Computed values

Compound  System  Theory  Remark  Result
shorted FeCAP made of (001)-oriented Pca21 Hf0.5Zr0.5O2 and W(110) electrodes  8 cation planes thick, ordered alloy, bcc W strained to fit the film, abrupt single-domain model, polarization counted from cubic fluorite, with 1/2 H added for each outermost cation at its top interface, at the top electrode  r²SCAN+rVV10  this method missed its lab check; includes any change in the interface's bonding  change in electron barrier height on polarisation reversal (pointing away from the electrode minus towards it) 0.08 eV; n-type SBH difference between polarization states (away from minus toward the electrode, scaled to large film thickness) 0.08 eV; effective interfacial screening length 0.006 Å
shorted FeCAP made of (001)-oriented Pca21 ZrO2 and Al(111) electrodes  8 cation monolayers, single-domain state, abrupt contacts to face-centred cubic Al strained onto the film, P defined relative to centrosymmetric cubic fluorite  PBEsol with a finer k-mesh on r²SCAN+rVV10 geometries  the same calculation in r2SCAN+rVV10 missed its lab check; the electrode is strained by up to 6.5%; includes any change in the interface's bonding  change in electron barrier height on polarisation reversal (pointing away from the electrode minus towards it) -0.06 eV
shorted Al0.75Sc0.25N thin-film capacitor (wurtzite structure, (0001) orientation) with ZrB2(0001) electrodes terminated by boron  t = 8 cation layers, ordered zigzag chains of minority cations, ZrB2 (AlB2 type) strained to film, monodomain, abrupt interfaces  TASK on r²SCAN+rVV10 geometries  the same calculation in r2SCAN+rVV10 missed its lab check; includes any change in the interface's bonding  change in electron barrier height on polarisation reversal (pointing away from the electrode minus towards it) -1.28 eV
w-Al0.67Sc0.33N(0001) capacitor (Al(111) electrodes, shorted, V = 0)  8 cation planes thick, ordered alloy with zigzag chains of the rarer cation, fcc Al strained to fit the film, abrupt single-domain model, with 1 N removed and 1 O added for each outermost cation at its top interface, at the bottom electrode  r²SCAN+rVV10  this method missed its lab check; an electrode reconstructed; carriers spilled into the film in r2SCAN+rVV10, so barriers and fields reflect a pinned band edge, not the interface; includes any change in the interface's bonding  change in electron barrier height on polarisation reversal (pointing away from the electrode minus towards it) -0.45 eV; n-type SBH difference between polarization states (away from minus toward the electrode, scaled to large film thickness) -0.46 eV; effective interfacial screening length -0.019 Å